DFT results

Within r2SCAN ΔSCF on r2SCAN+rVV10 geometries, a C atom (bonded to H and 2 C; one of 4 alike) of intact adsorbed benzotriazole on bare, unpassivated (-111) surface of the monoclinic polymorph of HfO$_2$ (coverage 0.76 × 10¹⁴ cm⁻²) (remark: not checked against measurements; at best metastable, as a reacted form is lower) is found to have an initial-state part of the C 1s shift (relative to C bonded to H and 2 C in gaseous benzotriazole, a mean over 4 such atoms) of 1.41 eV.

Within r2SCAN ΔSCF on r2SCAN+rVV10 geometries, a C atom (in CHNiO2; bonded to H, 2 O and Ni) of the adsorbed product of the step O-Ni(C5H5)* + HCOOH → O-Ni(O2CH)* + CpH (earlier: NiCp2 binds at O-H and loses Cp as CpH) on α-cristobalite SiO2(101) with 4.9 single silanols per nm² (coverage 0.61 per nm²) (remark: not checked against measurements; the product may have lower forms) is found to have an initial-state contribution to the C 1s core-level shift relative to C bonded to H and 2 O in gaseous HCOOH of 0.29 eV.

Within r2SCAN ΔSCF on r2SCAN+rVV10 geometries, a C atom (bonded to O and 3 C; C-O 1.42 Å, C-C 1.53 Å) of intact adsorbed Hf(OtBu)4 on uncovered (110) face of molybdenum (coverage 0.65 × 10¹⁴ cm⁻²) (remark: not checked against measurements) is found to have an initial-state part of the C 1s shift (relative to C bonded to O and 3 C in gaseous Hf(OtBu)4, after adding the adsorbate-free surface's work function) of 1.33 eV.

A C atom (bonded to 3 H and C; C-C 1.53 Å; one of 3 alike) of intact adsorbed Hf(NEtMe)4 on (2×2)-O_hcp/Ru(0001) at θ_O = 0.25 (coverage 0.57 × 10¹⁴ cm⁻²) was studied in r2SCAN ΔSCF on r2SCAN+rVV10 geometries (remark: not checked against measurements), where its initial-state part of the C 1s shift (relative to C bonded to 3 H and C in gaseous Hf(NEtMe)4, after adding the adsorbate-free surface's work function) equals 1.70 eV.

A C atom (bonded to H, 2 C and Hf; one of 5 alike) of intact adsorbed HfCp(NMe2)3 on uncovered (111) face of platinum (coverage 0.94 × 10¹⁴ cm⁻²) was studied in r2SCAN ΔSCF on r2SCAN+rVV10 geometries (remark: not checked against measurements), where its initial-state part of the C 1s shift (relative to C bonded to H, 2 C and Hf in gaseous HfCp(NMe2)3, after adding the adsorbate-free surface's work function) equals 2.57 eV.